{"compound": "1T-TiSe2", "space_group": "P-3m1", "method": "vdW-DF2", "density of states within about 0.4 eV of the Fermi level [states/eV per atom]": 0.358}
{"compound": "NiCo4Nb", "space_group": "No. 216", "system": "Ta_Nb center, 1 in 4", "method": "HISS", "density of states within about 0.4 eV of the Fermi level [states/eV per atom]": 0.252, "spin polarisation near the Fermi level [%]": 17.71, "net spin moment of the cell [μB]": 28.01, "largest spin moment on one atom [μB]": 1.918}
{"compound": "Heusler Ni2MgSb", "system": "Pb_Sb center, 1 in 8", "method": "LAK", "density of states within about 0.4 eV of the Fermi level [states/eV per atom]": 0.440}
{"compound": "PdNiZn5", "space_group": "P4/mmm", "system": "Al substituting for Zn (14-fold site), 1 in 20", "method": "LDA", "density of states within about 0.4 eV of the Fermi level [states/eV per atom]": 0.362}